Computed values

When monoclinic AuAg2Pd3O6 (P2/m) is calculated with SevenNet-0 (machine-learned potential) (remark: without LO-TO splitting), the highest zone-center phonon is 501 cm-1. We ran DFT-PBEsol on orthorhombic SrB2Te4 (Cccm) (remark: without LO-TO splitting) and found that its highest zone-center phonon is 640 cm-1. When tetragonal K2PCl5 (I4mm) is calculated with DFT-r2SCAN (remark: without LO-TO splitting), the highest zone-center phonon is 490 cm-1. We ran DFT-HSE06 on orthorhombic GaHf3N2 (Immm) (remark: without LO-TO splitting) and found that its highest zone-center phonon is 520 cm-1. We ran DFT-r2SCAN on orthorhombic SnCu2Ca2 (Cmmm) (at the lattice parameters of Y2Cu2Sn) (remark: without LO-TO splitting) and found that its highest zone-center phonon is 213 cm-1. When AuGeSb (P213) (on the lattice of AuSnSb) is calculated with DFT-r2SCAN (remark: without LO-TO splitting), the highest zone-center phonon is 169 cm-1. When monoclinic Ag3SbS2Te2 (C2) is calculated with DFT-r2SCAN (remark: without LO-TO splitting), the highest zone-center phonon is 317 cm-1. When VPd3Cu2 (P4/mmm) is calculated with PET-MAD-S 1.6 (machine-learned potential) (remark: without LO-TO splitting), the highest zone-center phonon is 265 cm-1. We ran DFT-PBEsol on AgPS (Pnma) (at 3 GPa) (remark: without LO-TO splitting) and found that its highest zone-center phonon is 518 cm-1. When monoclinic NbTaSnO6 (Cm) is calculated with Hartree-Fock (remark: doubtful: it relaxed to a cell whose proportions differ from the given one's by over 8%; without LO-TO splitting), the highest zone-center phonon is 1055 cm-1. When monoclinic H4SnP2F2 (C2/m) is calculated with HSE06+D3(BJ) (remark: without LO-TO splitting), the highest zone-center phonon is 2521 cm-1. We ran DFT-PBEsol on monoclinic SnTiSr4O8 (C2/m) (remark: without LO-TO splitting) and found that its highest zone-center phonon is 788 cm-1. We ran DFT-PBEsol on tetragonal ZnIr3W2 (P4/mmm) (remark: without LO-TO splitting) and found that its highest zone-center phonon is 225 cm-1. When cubic AuNaSe (F-43m) is calculated with PET-OMAD-S+D3(BJ) (machine-learned potential) (remark: without LO-TO splitting), the highest zone-center phonon is 229 cm-1. We ran BEEF-vdW on trigonal NbTaCSe2 (P3m1) (remark: without LO-TO splitting) and found that its highest zone-center phonon is 567 cm-1. When tetragonal Sn2GaAgBa (I4mm) is calculated with PET-OMat-S (machine-learned potential) (remark: without LO-TO splitting), the highest zone-center phonon is 180 cm-1.